First-principles data

Ir2LaSi [Cmcm]
functional: DFT (r2SCAN)
first-neighbor distance r(Ir–Si): 2.39 Å
first-neighbor distance r(La–Ir): 3.08 Å

CaLa2SnN [P4/mmm]
functional: r2SCAN+rVV10
first-neighbor distance r(Ca–N): 2.46 Å
first-neighbor distance r(La–N): 2.54 Å
first-neighbor distance r(La–Sn): 3.54 Å

BaRhGa2 [Cmcm]
functional: DFT (r2SCAN)
first-neighbor distance r(Rh–Ga): 2.56 Å
first-neighbor distance r(Ba–Rh): 3.08 Å

NiRb2Br2Cl4 [I4/mmm]
functional: r2SCAN+U+rVV10
first-neighbor distance r(Ni–Cl): 2.23 Å
first-neighbor distance r(Ni–Br): 2.40 Å
first-neighbor distance r(Rb–Cl): 3.46 Å

OsTl3K2O6 [C2/m]
functional: DFT (r2SCAN)
first-neighbor distance r(Os–O): 1.88 Å
first-neighbor distance r(Tl–O): 2.48 Å
first-neighbor distance r(K–O): 2.64 Å

C19H16N4S [P-1]
functional: r2SCAN+rVV10
first-neighbor distance r(C–H): 1.08 Å
closest N–N contact distance: 1.28 Å
first-neighbor distance r(C–N): 1.31 Å
closest C–C contact distance: 1.37 Å
first-neighbor distance r(C–S): 1.73 Å

K3CeNp3S8 [R-3m]
functional: r2SCAN+rVV10
first-neighbor distance r(Np–S): 2.79 Å
first-neighbor distance r(Ce–S): 2.80 Å
first-neighbor distance r(K–S): 3.20 Å

Al3O4F [Cc]
functional: DFT (r2SCAN)
first-neighbor distance r(Al–O): 1.76 Å
first-neighbor distance r(Al–F): 1.87 Å

AlGa6Zn8 [R-3]
functional: DFT (r2SCAN)
closest Zn–Zn contact distance: 2.52 Å
first-neighbor distance r(Zn–Ga): 2.54 Å
first-neighbor distance r(Zn–Al): 2.58 Å

FeZr2As [P21/m]
functional: DFT (r2SCAN)
first-neighbor distance r(Fe–As): 2.46 Å
first-neighbor distance r(Zr–Fe): 2.67 Å

NiCoScB2 [I-4m2]
functional: DFT (r2SCAN)
closest B–B contact distance: 1.93 Å
first-neighbor distance r(Co–B): 2.07 Å
first-neighbor distance r(Ni–B): 2.07 Å
first-neighbor distance r(Sc–B): 2.61 Å

Na5At4Cl [I4/mmm]
functional: r2SCAN+rVV10
first-neighbor distance r(Na–Cl): 2.77 Å
first-neighbor distance r(Na–At): 3.11 Å